DFT results

Formula & System & Functional & Remark & Si-29 contact hyperfine constant [MHz] & Anisotropic ²⁹Si hyperfine constant b (A∥ = a + 2b) [MHz] \\
\hline
diamond cubic Si & defect pair of substitutional nitrogen and substitutional zinc, charge 0, spin 1/2, about Cs symmetry, nucleus: Si with 4 Si at 2.36 to 2.37 Å, 3.85 Å from the atom with the most spin, mean of 2 alike & DD-PBE0 on HSE06 geometries & the isotropic part lacks core polarization & -5.58 & -2.65 \\